Simulation summary

compound, system, theory, remark, result
reaction SiH2I2* → SiHI2* + H* on Si-terminated ZrSi2(021) (axes c < a < b), -, RPBE//rev-vdW-DF2, "no saddle, as the path falls straight to the products; further bonds break past the saddle; the reactant is unbound in this method, so this means little", energy of the proposed path's top above the adsorbed reactant 0.03 eV
"H-transfer step from adsorbed AlHI₂ to the Mo(110) surface, AlHI₂* → AlI₂* + H*", -, r2SCAN+rVV10//rev-vdW-DF2, "the same calculation in rev-vdW-DF2 missed its lab check; a bond is so stretched that an adsorbate may be little more than its pieces; no saddle, as the path falls straight to the products; a reactant or product has no intact minimum; further bonds break past the saddle", energy of the proposed path's top above the adsorbed reactant 0.18 eV
"SiHCl_ad → SiH_ad + Cl_ad on IrSi (011) (Si-terminated, axes b < a < c)", -, RPBE//rev-vdW-DF2, "no saddle, as the path falls straight to the products", energy of the proposed path's top above the adsorbed reactant 0.30 eV
reaction W(CH3C(CH2)(CH3)N)((CH3)3CN)(N(CH3)2)2* → W((CH3)3CN)(N(CH3)2)2* + CH3C(CH2)(CH3)N* on W(110), -, RPBE//rev-vdW-DF2, "no saddle, as the path falls straight to the products", energy of the proposed path's top above the adsorbed reactant 0.25 eV
reaction Al(CH3CH(CH2)CH3)2(acac)* → Al(CH3CH(CH2)CH3)2* + acac* on Al-terminated RuAl(100), acac: acetylacetonate, r2SCAN+rVV10//rev-vdW-DF2, "the same calculation in rev-vdW-DF2 missed its lab check; a lower path, on which other bonds change too, may exist; a much lower path may exist; no saddle, and the path may rise further", energy of the proposed path's top above the adsorbed reactant 2.97 eV; energy of the proposed path's top relative to the gas-phase reactant 0.06 eV
fragmentation of surface-bound Rh(cyclo[C(CH₂)CHCHCHCH])(chd) into Rh(chd) and cyclo[C(CH₂)CHCHCHCH] adsorbates on rhodium (111), "chd: 1,3-cyclohexadiene", optB88-vdW//rev-vdW-DF2, "the same calculation in rev-vdW-DF2 missed its lab check; no saddle, as the path falls straight to the products", energy of the proposed path's top above the adsorbed reactant 0.21 eV
RuO₂(a) → RuO(a) + O(a) on the Ru(0001) surface with a preadsorbed silicon density of 15.7 atoms/nm², surface cell area 1.02 nm², RPBE//rev-vdW-DF2, the layer is metastable; no saddle was found on the path, energy of the proposed path's top above the adsorbed reactant 0.14 eV; energy of the proposed path's top above the separately adsorbed products 0.49 eV; energy of the proposed path's top relative to the gas-phase reactant -4.94 eV
surface decomposition of SiHCl₂* to SiHCl* + Cl* on the Si termination of tetragonal-phase MoSi₂(112), -, rev-vdW-DF2, "this method missed its lab check; no saddle, as the path falls straight to the products", energy of the proposed path's top above the adsorbed reactant 0.12 eV
Cp ligand loss from Al(CH₃CH(CH₂)CH₃)2(Cp)* to give Al(CH₃CH(CH₂)CH₃)2* and adsorbed Cp on the Al/Ni-terminated (110) surface of NiAl, -, rev-vdW-DF2, "this method missed its lab check; no saddle, as the path falls straight to the products; the top lies below the separated reactants or products", energy of the proposed path's top above the adsorbed reactant -0.07 eV; energy of the proposed path's top relative to the gas-phase reactant -1.21 eV
reaction Al(CH3CH(CH2)CH3)2(CH2CHCH2)* → Al(CH3CH(CH2)CH3)2* + CH2CHCH2* on Al/Rh-terminated RhAl(110), -, r2SCAN+rVV10//rev-vdW-DF2, "the same calculation in rev-vdW-DF2 missed its lab check; a bond is so stretched that an adsorbate may be little more than its pieces; the barrier may be far too high, as the path may not begin at the reactant's lowest pose; the path may not begin at the reactant's pose; no saddle was found on the path", energy of the proposed path's top above the adsorbed reactant 0.38 eV
dissociation of adsorbed AlH(CH₃)₂Cl into adsorbed AlH(CH₃)₂ and Cl on the Al/Co-terminated CoAl(110) surface, -, RPBE//rev-vdW-DF2, "no saddle, as the path falls straight to the products; further bonds break past the saddle; the top lies below the separated reactants or products", energy of the proposed path's top above the adsorbed reactant -0.03 eV
TaNCl₂* → TaNCl* + Cl* on the N-terminated ε-TaN(101̄1) surface, -, optB88-vdW//rev-vdW-DF2, "the same calculation in rev-vdW-DF2 missed its lab check; no saddle, as the path falls straight to the products", energy of the proposed path's top above the adsorbed reactant 0.39 eV
surface decomposition of SiClI₂* to SiI₂* + Cl* on the Si termination of tetragonal-phase WSi₂(112), -, RPBE//rev-vdW-DF2, no saddle was found on the path, energy of the proposed path's top above the adsorbed reactant 0.49 eV
the reaction IrH(PF3)4* → Ir(PF3)4* + H* on Ir(111), -, r2SCAN+rVV10//rev-vdW-DF2, "the same calculation in rev-vdW-DF2 missed its lab check; no saddle, as the path falls straight to the products; further bonds break past the saddle; the top lies below the separated reactants or products", energy of the proposed path's top above the adsorbed reactant -0.13 eV; energy of the proposed path's top relative to the gas-phase reactant -1.10 eV
the reaction SiO* → O* + Si* on Al-terminated Al3Ti(110), -, rev-vdW-DF2, "this method missed its lab check; no saddle, as the path falls straight to the products; the top lies below the separated reactants or products", energy of the proposed path's top above the adsorbed reactant -0.10 eV; energy of the proposed path's top relative to the gas-phase reactant -2.65 eV
surface reaction SiClF₂(ads) → SiF₂(ads) + Cl(ads) on C49-TiSi₂(021) with Si termination (lattice parameters a < c < b), -, rev-vdW-DF2, this method missed its lab check; no saddle was found on the path, energy of the proposed path's top above the adsorbed reactant 0.35 eV
the reaction Co(EtCp)* → Co* + (EtCp)* on Si-terminated CoSi2(111), -, r2SCAN+rVV10//rev-vdW-DF2, the same calculation in rev-vdW-DF2 missed its lab check; no saddle was found on the path, energy of the proposed path's top above the adsorbed reactant 1.51 eV
dissociation of adsorbed Ni(CO) into adsorbed Ni and adsorbed CO on the Si-terminated NiSi₂(111) surface, -, RPBE//rev-vdW-DF2, no saddle was found on the path, energy of the proposed path's top above the adsorbed reactant 1.38 eV
surface reaction AlH(CH₃)* → Al(CH₃)* + H* on the Al-terminated γ-TiAl(110) surface, -, optB88-vdW//rev-vdW-DF2, "the same calculation in rev-vdW-DF2 missed its lab check; no saddle, as the path falls straight to the products", energy of the proposed path's top above the adsorbed reactant 0.07 eV
reaction Al(C2H5)(hfac)* → Al(C2H5)* + hfac* on Al-terminated θ-CuAl2(001), hfac: hexafluoroacetylacetonate, optB88-vdW//rev-vdW-DF2, the same calculation in rev-vdW-DF2 missed its lab check; no saddle was found on the path, energy of the proposed path's top above the adsorbed reactant 1.25 eV
dissociation of adsorbed NbH₃ into NbH₂* and H* on Si-terminated NbSi₂(101̄2), -, optB88-vdW//rev-vdW-DF2, "the same calculation in rev-vdW-DF2 missed its lab check; the surface itself rearranges; no saddle, and the path may rise further", energy of the proposed path's top above the adsorbed reactant 0.07 eV
formation of AlI₂* and CH₃CH(CH₂)CH₃* from Al(CH₃CH(CH₂)CH₃)I2* on the Al₃Ta(110) surface terminated by aluminum, -, r2SCAN+rVV10//rev-vdW-DF2, the same calculation in rev-vdW-DF2 missed its lab check; no saddle was found on the path; the top lies below the separated reactants or products, energy of the proposed path's top above the adsorbed reactant 0.32 eV; energy of the proposed path's top relative to the gas-phase reactant -2.10 eV
the reaction Ni(dmap)* → Ni* + dmap* on Ni(111), dmap: 1-dimethylamino-2-propoxide, RPBE//rev-vdW-DF2, "close to its periodic image, so may depend on the cell's size; no saddle, as the path falls straight to the products", energy of the proposed path's top above the adsorbed reactant 1.28 eV
surface reaction Co(CO)₂_ads → Co(CO)_ads + CO_ads at the Co/Si-terminated (100) surface of CoSi, -, rev-vdW-DF2, this method missed its lab check; no saddle was found on the path, energy of the proposed path's top above the adsorbed reactant 0.38 eV